Calculated properties

compound & space group & experimental value & theory & remark & theoretical band gap [eV] \\
\hline
Li2CaNb4O8 & P2/m, no. 10 & - & DD-r²SCANH with spin-orbit coupling & - & 2.26 \\
Ag3TaSe4 & P-43m & - & hybrid DFT (HSE06) & - & 2.43 \\
Nd14Bi6O15 & Immm, no. 71 & - & r²SCAN+rVV10 & 4f levels left out & 0.00 \\
NaCuAl2Te4 & I-4 & - & DFT (r2SCAN) & - & 1.66 \\
molybdenum(VI) oxide (MoO3) & P4mm, no. 99 & MoO3 (α, orthorhombic): band gap = 3.0 eV (bulk, approximate value) & hybrid DFT (HSE06) & - & 0.88 \\
Ac4Si3 & I-43d & - & hybrid DFT (HSE06) & - & 0.00 \\
Na2InRhS4 & R-3m, no. 166 & - & r²SCANh & - & 2.21 \\
SnGe2O6 & C2/c & - & DFT (r2SCAN) & - & 3.06 \\